Crystal, System, Functional, Remark, Mean Bader charge ⟨q_F⟩ of its bonding partners before the recoil [e], Mean Bader charge ⟨q_In⟩ of its bonding partners before the recoil [e], Mean Bader charge ⟨q_O⟩ of its bonding partners before the recoil [e]
clean amorphous InGaZnO₄ after replacing O with 2 F at 0.9 nm⁻², "recoil ejection of GaF from the surface, kick along the outward normal to the group GaF as a whole with ligands that it shared with its neighbours, which has 3 Ga-O, 1 Ga-F and 1 F-In bonds to the surface and whose Ga lies 1.48 Å below the highest atom, 1.16 nm² cell at 0 K", DFT-r2SCAN, a learned potential made the glass, -0.79, 1.85, -1.25